Calculated properties

Task: estimate the DFT-LDA result for Hf<sub>Ti</sub> (11-fold site) in Ti<sub>6</sub>GeSi<sub>2</sub> (space group P31m) (1 in 18).
Answer: DOS near E<sub>F</sub> (about ±0.4 eV) 0.757 states/eV per atom

Q: What does r²SCAN+rVV10 give for Ta<sub>V</sub> in V<sub>2</sub>Cr<sub>3</sub> (space group I4/mmm) (1 in 10)?
A: The DOS near E<sub>F</sub> (about ±0.4 eV) is 0.739 states/eV per atom.

Q: What does HSEsol give for V<sub>Nb</sub><sup>0</sup> (site 4 of 4) in Ta<sub>4</sub>Nb<sub>4</sub>AsP<sub>7</sub> (space group Cm) (32-atom cell)?
A: The DOS near E<sub>F</sub> (about ±0.4 eV) is 0.276 states/eV per atom.

Q: What does r²SCAN+SOC give for V<sub>Sb</sub><sup>0</sup> in BaCaSb (space group P4/nmm) (24-atom cell)?
A: The DOS near E<sub>F</sub> (about ±0.4 eV) is 1.141 states/eV per atom.